First-principles data

* bilayer of a-HfO2 on top of a-InGaZn4O7, O atom (bonded to 3 Zn at 1.97 to 2.00 Å and 1 In at 2.27 Å; 4.6 Å from the defect's centre; 3.3 Å into the amorphous InGaZn4O7 from the interface) at an O vacancy with added N (charge +1; 0.2 Å into the amorphous HfO2 from the interface) in a stack: r2SCAN ΔSCF on HSE06 geometries (remark: atoms' shifts narrowly missed their lab check; one small model of the interface) core-level shift (CLS) of O 1s from its mean binding energy inside the pristine (defect-free) amorphous InGaZn4O7 -0.13 eV
* TiN(001)/m-HfO2(010)/TiN(001) (+3.7 O/nm²), O atom (bonded to 3 Hf at 2.01 to 2.15 Å; 2.7 Å from the defect's centre; 4.3 Å into the monoclinic HfO2(010) from the electrode's outer plane) at N on O's site (2.1 Å into the monoclinic HfO2(010) from the electrode's outer plane) in a stack: LAK ΔSCF on r2SCAN geometries (remark: atoms' shifts narrowly missed their lab check; one small model of the interface) EB(O 1s, with defect) − EB(O 1s, same atom without defect) -0.19 eV
* In-Ga-Zn oxide (amorphous, 3:1:2 metal atomic ratio), O atom (neighbours In at 2.06 Å (which has 6 O), Zn at 2.12 Å (5 O), Zn at 2.17 Å (5 O), In at 2.19 Å (4 O); H at 2.17 Å; 2.17 Å from the defect) at an O vacancy with one H 2.3 Å away (charge -1; as H on metal; the missing O was bonded to 3 In and 1 Ga; the metals nearest to the vacant site are Ga at 1.8 Å, In at 2.1 Å, In at 2.3 Å, In at 2.7 Å and Zn at 3.0 Å): r2SCAN ΔSCF (remark: not checked against measurements; a learned potential made the glass; the structure isn't a minimum in HSE06; it may ionize in a larger cell; metals trap two of the electrons, and in HSE06 such forms are almost never as stable as charge +1; without the cell's charged background, about 0.2 eV higher per unit of positive charge) O 1s core-level binding energy shift relative to the O average in the defect-free film -0.96 eV
* amorphous GaZnO_x (Ga/Zn = 1/1), O atom (neighbours Zn at 1.88 Å (which has 4 O), Zn at 1.96 Å (4 O), Zn at 1.97 Å (4 O), Zn at 2.04 Å (3 O); 3.03 Å from the defect) at interstitial H (charge -1; as H on metal; nearest metals Zn at 1.6 Å, Ga at 2.1 Å, Ga at 2.4 Å, Zn at 3.0 Å and Zn at 3.1 Å): LAK ΔSCF on r2SCAN geometries (remark: not checked against measurements; a learned potential made the glass; usually not the lowest form at this charge; without the cell's charged background, about 0.2 eV higher per unit of positive charge) O 1s core-level binding energy shift relative to the O average in the defect-free film -0.48 eV